Calculated properties

When unstrained Ti2CGe (211 MAX phase, P63/mmc) is measured, the resistivity is 30 μΩ cm (300 K). DFT-r2SCAN predicts that MAX-phase Ti2CGe (+0.5% biaxial strain in the (10-10) plane) has an electron-phonon resistivity at 300 K of 19.1 μΩ cm. DFT-r2SCAN gives trigonal ZrTi3N2S2 [P3m1] an electron-phonon resistivity at 300 K of 25.1 μΩ cm. DFT-PBEsol gives SrPt2ZnCd [I-4m2] an electron-phonon resistivity at 300 K of 13.7 μΩ cm. DFT-r2SCAN predicts that trigonal TiTa2WN4 [P3m1] (remark: doubtful) has an electron-phonon resistivity at 300 K of 63.3 μΩ cm. DFT-r2SCAN gives trigonal TaZrC [P31m] (on the lattice of TaNbC) an electron-phonon resistivity at 300 K of 75.8 μΩ cm. DFT-r2SCAN predicts that tetragonal YIr2B2C [I4/mmm] has an electron-phonon resistivity at 300 K of 14.6 μΩ cm. DFT-r2SCAN gives cubic IrLiIn2 [Fm-3m] an electron-phonon resistivity at 300 K of 9.2 μΩ cm. DFT-PBEsol predicts that tetragonal Ba2SrNa [P4mm] (remark: doubtful) has an electron-phonon resistivity at 300 K of 85.9 μΩ cm. DFT-r2SCAN predicts that trigonal Zr2S [P-3m1] has an electron-phonon resistivity at 300 K of 30.9 μΩ cm. DFT-PBEsol predicts that orthorhombic Ag3Al5 [Fmm2] has an electron-phonon resistivity at 300 K of 7.9 μΩ cm. DFT-PBEsol gives tetragonal MgYLu2O [P4/mmm] an electron-phonon resistivity at 300 K of 30.1 μΩ cm. DFT-PBEsol gives tetragonal HfCu2Si2 [I4/mmm] an electron-phonon resistivity at 300 K of 25.4 μΩ cm.